First-principles data

PBEsol predicts that diffusion of tungsten along the Σ3 (111)[1-10] symmetrical tilt grain boundary in body-centered cubic molybdenum (remark: the same calculation in r2SCAN missed its lab check) has a segregation energy from the Mo lattice interior, most stable bulk site as reference (negative = stable segregation) of 0.00 eV.
RPBE gives Cl diffusion along the coincidence interface between Mo (110) and the N-terminated (0001) face of WC-type TaN (15:14 surface unit cells, twist angle 0.4°, in-plane strain in TaN of 1.4% and -0.7%) (remark: the same calculation in r2SCAN missed its lab check; an idealized interface) a segregation energy from the Mo lattice interior, most stable bulk site as reference (negative = stable segregation) of -1.34 eV.